With r2SCAN, we obtain for Co1 P8 W1 (P3̄1c, trigonal) a free-carrier plasma frequency of 2.71 eV, a Fermi velocity v_F (rms) of 3.53 ×10⁵ m/s, a ρ_0 × λ of 24.9 ×10⁻¹⁶ Ω m², a minimum unscreened plasma frequency of 2.27 eV, a largest principal plasma frequency of 2.90 eV and a product of resistivity and electron mean free path along the most favourable axis of 21.6 ×10⁻¹⁶ Ω m².

With r2SCAN, we obtain for Sc3Ni3Zn8 (Immm) an atomic volume of 15.1 A^3/atom.

Calculations on Al1 Au1 N2 Ti4 (P6̄m2, hexagonal) with r2SCAN yield an atomic volume of 13.2 A^3/atom.

With r2SCAN, we obtain for Y4ZnN2S (P-6m2) a formation enthalpy of -1.54 eV per atom.